Calculations on the O-site F dopant in amorphous InGaZnO (In/Ga/Zn = 3/2/1) (in place of O that had bonds to Ga (1.89 Å), Zn (1.94 Å) and In (2.18 and 2.49 Å), n-type limit (E_F at CBM), ½F2 and ½O2 reservoirs) with HSE06 (remark: a learned potential made the glass; not checked against measurements; one site in one model) yield an energy required to form the defect in charge state +1 of -0.78 eV and an energy required to form the defect in charge state -1 of 1.89 eV.
With r2SCAN, we obtain for a Zn atom (bonded to 4 O; to 5 O without the defect; 2.32 Å from the defect) at an O vacancy (charge +2; the missing O was bonded to 3 In and 1 Zn; nearest metals In at 2.2 Å, Zn at 2.3 Å, In at 2.4 Å, In at 2.6 Å and Ga at 3.1 Å) in amorphous InGaZnO4 (a-InGaZnO4) (remark: not checked against measurements; a learned potential made the glass; without the cell's charged background, about 0.2 eV higher per unit of positive charge; with the core hole its sign may differ) an initial-state ΔBE(Zn 1s) vs. the Zn mean in the defect-free film of 0.52 eV and a defect-induced initial-state shift in the Zn 1s binding energy of the same atom of 0.60 eV.
Calculations on the surface reaction CH3C(O)CHCHCHCHCH_ads → CH2C(O)CHCHCHCHCH_ads + H_ads on single-crystal Mo(110) with r2SCAN+rVV10//rev-vdW-DF2 (remark: the same calculation in rev-vdW-DF2 missed its lab check) yield an E_a from the adsorbed reactant of 0.78 eV.
With ωB97M-V//ωB97X-D3(BJ), we obtain for the gas-phase dissociation AgCl(PH3) → AgCl + PH3 (remark: not checked against measurements) a bond dissociation energy (BDE) at 0 K of 1.23 eV.
Calculations on a substitutional technetium impurity in diamond cubic silicon (charge +1, spin 1, about Td symmetry, nucleus: Tc with 4 Si at 2.41 to 2.42 Å, part of the defect and with the most spin) with HSE06 (remark: not checked against measurements; not fully relaxed) yield a quadrupole coupling eQVzz/h of ⁹⁹Tc of 0.00 MHz.
Calculations on V_O with added H near the a-HfO2/a-InGaZn4O7 interface (0.9 Å from interface 2 on the amorphous InGaZn4O7 side) with r2SCAN (remark: one site in one model; the passivant doesn't stay bonded at the defect; a nearby site is lower; a lower state of another sort isn't counted; includes a wider rearrangement of the stack; not checked against measurements) yield an energy gain on capture of a free H atom (positive if bound), Fermi level at the centre of the a-InGaZn4O7 gap of 4.96 eV and a H binding energy with E_F at the conduction band edge of a-InGaZn4O7 (free-atom reference, positive = bound) of 3.86 eV.
With transition-state theory on optB88-vdW//r2SCAN+rVV10, we obtain for the reaction O-H* + Hf(MeCp)2Me2 → O-Hf(MeCp)2Me* + CH4 (Hf(MeCp)2Me2 = dimethylbis(methylcyclopentadienyl)hafnium) on a-SiO2 (4.1 OH/nm²) (1.45 nm² periodic slab, gas held at 10 Pa) (remark: not checked against measurements; one patch of a glass that a learned potential made; the slab has a lower form) an E_a,des of the gaseous product at 250 °C (Arrhenius) of 0.12 eV and a lg(k_des/s⁻¹) for gaseous product desorption, T = 250 °C of 11.9.
With r2SCAN, we obtain for an O atom (bonded to 2 In and 1 Ga; 2.92 Å from the defect) at interstitial H (charge -1; as H on metal; nearest metals In at 1.8 Å, Ga at 2.3 Å, Ga at 2.9 Å, In at 3.0 Å and Ga at 3.2 Å) in non-crystalline In-Ga oxide of metal composition In:Ga = 1:1 (remark: not checked against measurements; a learned potential made the glass; usually not the lowest form at this charge; without the cell's charged background, about 0.2 eV higher per unit of positive charge; with the core hole its sign may differ) an initial-state ΔBE(O 1s) vs. the O mean in the defect-free film of -0.57 eV and a defect-induced initial-state shift in the O 1s binding energy of the same atom of -0.44 eV.
With rev-vdW-DF2, we obtain for a 3-atom In cluster on bare monoclinic HfO2(-111) (unreacted with the surface) (remark: the same calculation in r2SCAN+rVV10 missed its lab check; the heaped form may be barely stable, or a saddle) an energy of the heaped or upright form less the flat-lying form of 0.52 eV.
Calculations on the ligand transfer F* + AlCl(CH3)2 → CH3* + AlFCl(CH3), which hands CH3 to the added Al atom (originally bonded to 5 F; already with 2 CH3 in place of as many F) on α-AlF3(01-12) with an added AlF3 monomer (A = 1.92 nm² per surface cell) with r2SCAN+rVV10 (remark: not checked against measurements; other bonds change too) yield an energy of reaction between the separated reactants and the separated products of 0.17 eV, a reaction energy with products still adsorbed, relative to the separated reactants of -1.78 eV and a desorption energy (E_des) of the gas-phase product of 1.96 eV.
Calculations on an O atom (bonded to 1 Ga and 3 Zn; to 1 In, 1 Ga and 2 Zn without the defect; 2.20 Å from the defect) at an O vacancy (charge +2; the missing O was bonded to 1 In, 1 Ga and 1 Zn; nearest metals Zn at 1.7 Å, Ga at 2.0 Å, In at 2.3 Å, Ga at 2.6 Å and Ga at 2.8 Å) in non-crystalline In–Ga–Zn oxide with [In]:[Ga]:[Zn] = 1:3:2 with r2SCAN (remark: such values missed their lab check; a learned potential made the glass) yield a ¹⁷O NMR quadrupolar coupling parameter C_Q of 2.97 MHz and an asymmetry parameter η of the electric field gradient tensor of 0.81.
With r2SCAN ΔSCF on r2SCAN+rVV10 geometries, we obtain for a surface Rh atom (bonded to 9 Rh, and to W of the adsorbate; 0.1 Å above the adsorbate-free surface's top heavy atom) beside intact adsorbed WF6 on bare Rh(111) (coverage 1.01 per nm²) (remark: its lab check passed, but had no case like this) a Rh 3d5/2 core-electron binding energy (CEBE) from E_F on a scale anchored to one measured line of 307.31 eV, a rhodium 3d5/2 core-electron binding energy shift (ΔCEBE) from the same level in the substrate of 0.09 eV, an initial-state term of ΔE_B(Rh 3d5/2) relative to the substrate line of -0.42 eV and a final-state component of the Rh 3d5/2 CLS (referenced to the substrate line) of 0.51 eV.
With transition-state theory on rev-vdW-DF2//r2SCAN+rVV10, we obtain for the reaction O-[C3H9Si]* + Hf(NMe2)4 → O-Hf(NMe2)3* + [C3H9Si]NMe2 (Hf(NMe2)4 = tetrakis(dimethylamido)hafnium) at a full inhibitor layer of (dimethylamino)trimethylsilane (bound by SiMe3(NMe2) + H* → SiC3H9* + C2H7N; 2.0 per nm²) on β-Si3N4(0001) with mixed OH/NH termination (6.0 and 6.0 groups per nm², respectively) (1.50 nm² periodic slab, gas held at 10 Pa) (remark: not checked against measurements; from a constrained structure, not a true saddle; the slab has a lower form; with estimated vibrations) a log10 of the net rate per site in s⁻¹ at 150 °C, for this reaction in the absence of competing ones of -28.4, a log10 of the net rate per site in s⁻¹ at 250 °C, for this reaction in the absence of competing ones of -23.5 and a log10 of the net rate per site in s⁻¹ at 350 °C, for this reaction in the absence of competing ones of -20.2.
With B2GP-PLYP-D3(BJ)//ωB97X-D3(BJ), we obtain for the gas-phase dissociative electron attachment e⁻ + i-C3F7 → CF3CF⁻ + CF3 (parent molecule: heptafluoroisopropyl radical) (remark: not checked against measurements) a thermochemical reaction threshold ΔE(0 K) of 1.86 eV.
Calculations on the reaction Al(C2H5)I2* → AlI2* + C2H5* on Al-terminated γ-TiAl(110) with optB88-vdW//rev-vdW-DF2 (remark: this method puts whole depositions too far uphill) yield an energy of reaction with all species adsorbed separately of 0.15 eV.
With r2SCAN+rVV10, we obtain for one tantalum atom on an unsupported, defect-free monolayer of GaSe (at its energetically most favourable site) (remark: a lower state that displaces an atom of the sheet isn't counted) a distance from the sheet's mid-plane of 0.00 Å, a net Bader charge of Ta of 0.75 e, a m_Hirshfeld(Ta) of 0.57 Bohr magnetons, a total spin moment M_tot of 1 Bohr magnetons, a closest Ta–Ga distance of 2.58 Å and a closest Ta–Se distance of 2.98 Å.
With r2SCAN, we obtain for a regular Ga-O bond near the interface of amorphous HfO2 on amorphous InGa3Zn2O8 (2.2 Å into the amorphous InGa3Zn2O8 from interface 1, total charge 0, reaction: Ga-O + H2 → Ga-H + H-O) (remark: one path at one site in one model; the bonds that change differ from those named; not checked against measurements) a forward activation energy of 1.38 eV, an activation energy for the reverse reaction, E_a,r of 1.40 eV and a total-energy change from initial to final state of -0.03 eV.
With rev-vdW-DF2, we obtain for BF3 on an otherwise clean Ru(0001) surface (non-dissociative adsorption, θ = 0.99 nm⁻²) (remark: the same calculation in r2SCAN+rVV10 missed its lab check) an adsorption energy, negative when adsorption is favourable of -0.08 eV.
With optB88-vdW//rev-vdW-DF2, we obtain for loss of one H atom from adsorbed NH2 to the surface, forming NH* and H*, on Si-terminated CoSi2(111) (remark: not checked against measurements) an energy of reaction with all species adsorbed separately of 0.75 eV.
With LAK on r2SCAN geometries, we obtain for a Zn atom (bonded to 4 O at 1.92 to 1.98 Å) in non-crystalline In–Ga–Zn oxide with [In]:[Ga]:[Zn] = 2:1:3 (non-defective cell, melt-quench realization 2) (remark: such values missed their lab check; a learned potential made the glass) a ⁶⁷Zn quadrupole coupling constant (C_Q) of -11.5 MHz.
Calculations on (CH3)3CN-covered W(110) (lateral cell area: 1.78 nm²) with rev-vdW-DF2 (remark: not checked against measurements) yield a ΔE_f per adsorbate at θ = 3.9 nm⁻² (ref. CH4(g), NH3(g), H2(g)) of 1.16 eV.
Calculations on gaseous HNEtMe (name: ethylmethylamine) with ωB97X-D3(BJ) yield a shortest C–H bond length of 1.101 Å, a longest C–H bond length of 1.113 Å, a bonded C–C distance of 1.522 Å, a C–N bond length of 1.457 Å and a N–H bond length of 1.014 Å.
Calculations on nitrogen in an interstitial position in α-alumina (R-3c, no. 167) (charge +1, spin 1, about C1 symmetry, nucleus: O with 4 Al at 1.85 to 2.00 Å, 2.34 Å from the atom with the most spin) with r2SCAN on HSE06 geometries (remark: a lower, rearranged state exists; the ground state is unsure) yield a ¹⁷O quadrupole coupling constant of 1.92 MHz and a Voronoi atomic spin population ρ of 0.049 electrons.
With ωB97M-V//r2SCAN+rVV10, we obtain for the reaction [C5H7O2]* + Ru(tmm)(CO)3 → [C5H7O2]Ru(tmm)(CO)2* + CO (Ru(tmm)(CO)3 = tricarbonyl(trimethylenemethane)ruthenium) at a full inhibitor layer of acetylacetone (enol) (bound by Hacac + OH* → C5H7O2* + H2O; 2.0 per nm²), less one molecule per cell, on a-TiO2 (4.1 OH/nm²) (slab cell with a surface area of 1.46 nm²) (remark: not checked against measurements; one patch of a glass that a learned potential made) a final-state energy with products adsorbed, relative to reactants at infinite separation of 0.72 eV and an E(separated products) − E(separated reactants) of 0.93 eV.